DFT results

MgGa2Te4 [I-4] / r²SCAN+rVV10 / density 5.01 g/cm³ / energy above competing phases -5 meV/atom / cohesive energy 3.13 eV/atom
NiB2O4 [#15] / DFT-r2SCAN / density 4.48 g/cm³ / energy above competing phases -9 meV/atom / cohesive energy 6.22 eV/atom
Re5MnB2 [#38], nonmagnetic calculation / DFT-r2SCAN / density 17.64 g/cm³ / cohesive energy 6.82 eV/atom / states at Fermi level 0.59 per eV per atom
Rb2Pd3Te4 [#166] / DFT-r2SCAN / density 5.40 g/cm³ / energy above competing phases 10 meV/atom / cohesive energy 3.27 eV/atom
RbEuAs2O7 [P1] / DFT-r2SCAN / density 4.11 g/cm³ / energy above competing phases 43 meV/atom / cohesive energy 4.57 eV/atom
KPbVO4 [#63], nonmagnetic calculation / r²SCAN+U / density 5.12 g/cm³
Cs3BiTe3 [#36] / DFT-PBE / density 4.09 g/cm³ / energy above competing phases 63 meV/atom / cohesive energy 2.48 eV/atom
CuGe [#194] / r²SCAN+rVV10 / density 7.50 g/cm³ / energy above competing phases 106 meV/atom / cohesive energy 3.99 eV/atom / states at Fermi level 0.32 per eV per atom
BaCo2(PO4)2·H2O [#5] / r²SCAN+U / density 4.09 g/cm³ / energy above competing phases 6 meV/atom
Ba2MgGe2 [P4/mbm] / DFT-PBE / density 4.70 g/cm³ / energy above competing phases 173 meV/atom / cohesive energy 2.95 eV/atom / states at Fermi level 0.81 per eV per atom
LiAcZrO4 [P4/nmm] / DFT-r2SCAN / density 6.43 g/cm³ / energy above competing phases 34 meV/atom / cohesive energy 6.53 eV/atom
SmFe4Al8 [#139] / DFT-r2SCAN / density 5.09 g/cm³ / energy above competing phases -26 meV/atom / states at Fermi level 0.51 per eV per atom